Computed values

alpha-Al₂O₃ in R-3c, No. 167, Ag-on-Al substitution (AgAl), charge -1, spin 1/2, about C1 symmetry, nucleus: O with 3 Al at 1.79 to 1.92 Å and 1 Ag at 2.31 Å, 2.31 Å from the atom with the most spin
functional: HSE06
PAW-sphere p spin population of the atom: 0.015 electrons

m-HfO₂, Sr-W pair (SrHf–WHf), charge +1, spin 1/2, about C1 symmetry, nucleus: O with 1 O at 2.07 Å and 4 Hf at 2.21 to 2.49 Å, 2.07 Å from the atom with the most spin
functional: HSE06
remark: this charge is never the stable one
PAW-sphere p spin population of the atom: 0.380 electrons